First-principles data

MgZrGa2 (P4/mmm, no. 123) was studied in DFT (LDA), where its volume equals 17.0 Å³ per atom.